Computed values

Crystal  Symmetry  experiment  Method  Remark  Formation energy per atom [eV/atom]
antiperovskite La3InC  -  -  PET-OMat-S (machine-learned potential)  -  -0.36
Sn2Pb5Si  P3m1  -  DFT-LDA  -  0.30
Ni5Zn4Ga  P4/m  -  GGA-PBE  -  -0.28
CoPt2Fe  P4/mmm  -  PET-OMat-S (machine-learned potential)  -  -0.19
La4O4SSe  P2/m  -  GGA-PBEsol  -  -3.21
La2Pd2ZnSn  Pc  -  optB86b-vdW  doubtful: it includes the strain energy of another functional's geometry  -0.73
Ge5As3  Pm-3m  -  GGA-PBE  -  0.15
Ti3C2Ta  P6_3/mmc  -  r2SCAN meta-GGA  -  -0.70
indium oxide  Pbcn  In2O3 (Ia-3): formation enthalpy = -930.9 kJ/mol (298 K)  r2SCAN meta-GGA  doubtful: it includes the strain energy of another functional's geometry  -1.83
CrTaS4  P-6m2  -  rev-vdW-DF2  -  -0.96
GaAlSb2  P3m1  -  PBE+D3  -  -0.15
Ga3Se2S  Cm  -  PET-OMat-S+D3(BJ) (machine-learned potential)  -  -0.61